Relaxed structures from a DFT study of the gas-phase ligand exchange PtH(CH3)(cod) + AlH3 → PtH2(cod) + AlH2(CH3); cod: 1,5-cyclooctadiene

They can include metastable forms and fragments. Learned potentials proposed many of the starting structures.

A free molecule (8 C, 14 H and 1 Pt atoms, singlet), relaxed in ωB97X-D3(BJ):
23
pbc="F F F"
Pt 1.101 -1.036 -0.954
C 0.977 -0.321 1.185
H 1.966 -0.582 1.575
C 0.079 -1.358 1.008
H 0.405 -2.361 1.301
C -1.402 -1.22 0.732
H -1.736 -2.168 0.281
H -1.955 -1.123 1.684
C -1.775 -0.06 -0.213
H -2.765 -0.268 -0.646
H -1.886 0.879 0.348
C -0.786 0.141 -1.35
H -1.096 -0.238 -2.33
C 0.287 1.012 -1.326
H 0.732 1.29 -2.287
C 0.729 1.854 -0.148
H 0.166 2.805 -0.135
H 1.782 2.124 -0.321
C 0.612 1.154 1.221
H 1.285 1.662 1.929
H -0.399 1.274 1.635
H 1.533 -1.25 -2.469
H 2.145 -2.212 -0.719

The products' complex (1 Al, 9 C, 19 H and 1 Pt atoms, singlet), relaxed in ωB97X-D3(BJ):
30
pbc="F F F"
Pt -1.084 0.062 -0.343
C -0.053 -2.694 -2.8
H 0.011 -2.669 -3.901
H -0.205 -3.751 -2.518
H 0.932 -2.39 -2.409
C -1.042 0.939 1.589
H -2.041 0.94 2.036
C -0.808 1.941 0.584
H -1.649 2.609 0.369
C 0.542 2.559 0.269
H 0.795 3.338 1.013
H 0.443 3.076 -0.698
C 1.681 1.531 0.169
H 2.159 1.382 1.148
H 2.469 1.923 -0.492
C 1.242 0.179 -0.368
H 1.493 -0.043 -1.41
C 0.872 -0.886 0.427
H 0.889 -1.88 -0.03
C 0.745 -0.862 1.937
H 1.746 -1 2.386
H 0.153 -1.744 2.223
C 0.061 0.396 2.499
H -0.374 0.147 3.479
H 0.798 1.19 2.699
H -2.59 0.424 -0.486
Al -1.53 -1.575 -2.159
H -2.978 -1.721 -2.79
H -1.642 -1.595 -0.339
H -1.035 0.173 -2.084

The reactants' complex (1 Al, 9 C, 19 H and 1 Pt atoms, singlet), relaxed in ωB97X-D3(BJ):
30
pbc="F F F"
Pt -0.807 -0.381 -0.361
C -1.473 -2.292 -0.774
H -2.563 -2.32 -0.906
H -1.003 -2.65 -1.701
H -1.203 -2.97 0.049
C 0.698 -1.128 0.919
H 0.401 -2.101 1.323
C 1.156 -1.131 -0.444
H 1.172 -2.107 -0.941
C 2.146 -0.143 -1.032
H 3.181 -0.418 -0.755
H 2.085 -0.237 -2.128
C 1.858 1.315 -0.64
H 2.258 1.987 -1.414
H 2.385 1.58 0.288
C 0.379 1.618 -0.465
H -0.112 2.159 -1.279
C -0.286 1.576 0.742
H -1.235 2.116 0.804
C 0.301 1.123 2.063
H -0.545 0.907 2.733
H 0.853 1.964 2.523
C 1.189 -0.13 1.968
H 1.205 -0.622 2.951
H 2.235 0.142 1.758
H -1.498 0.073 -1.926
Al -3.022 0.505 -1.111
H -3.173 2.091 -1.063
H -2.378 -0.099 0.431
H -4.203 -0.426 -1.613

An intermediate (1 Al, 9 C, 19 H and 1 Pt atoms, singlet), relaxed in ωB97X-D3(BJ):
30
pbc="F F F"
Pt -0.584 0.82 -0.299
C 0.365 1.449 -2.344
H 0.888 0.615 -2.829
H 1.099 2.068 -1.812
H 0.034 2.13 -3.159
C 0.92 1.043 1.168
H 1.191 2.096 1.307
C -0.315 0.63 1.786
H -0.863 1.414 2.317
C -0.557 -0.782 2.323
H 0.39 -1.198 2.7
H -1.22 -0.721 3.199
C -1.202 -1.722 1.29
H -1.015 -2.78 1.55
H -2.293 -1.584 1.319
C -0.762 -1.479 -0.14
H -1.487 -1.746 -0.914
C 0.526 -1.213 -0.55
H 0.718 -1.259 -1.625
C 1.74 -1.239 0.365
H 1.557 -1.954 1.179
H 2.59 -1.646 -0.204
C 2.117 0.142 0.927
H 2.716 0.028 1.85
H 2.769 0.655 0.202
H -0.953 2.317 -0.093
Al -1.732 1.084 -2.483
H -1.879 -0.232 -3.374
H -2.232 0.665 -0.776
H -2.528 2.399 -2.879
